AuPd₂Mg₃ (P4/mmm) was studied in r²SCAN, where its lightness in the CIE L*a*b* color space equals 86, its a* equals 5, its b* coordinate in CIELAB colour space equals 1 and its C* equals 5.
Within r²SCAN, Sc2IrCuGa4 (Amm2) is found to have a Ga 4s electron count per atom (filled states) of 1.1, an E_F-referenced center of mass of the occupied Ga 4s partial DOS of -6.97 eV, a Ga 4p electron count per atom (filled states) of 2.4 and an E_F-referenced center of mass of the occupied Ga 4p partial DOS of -3.38 eV.
Within r²SCAN, Pd₆RhMn (C2/m) is found to have a product of resistivity and electron mean free path along the least favourable axis of 14.9 ×10⁻¹⁶ Ω m² and a spin polarization P of the electric current of 43 %.
Within r²SCAN, Mn5Ru3 (Pmmm) is found to have a volume of 14 Å^3/atom.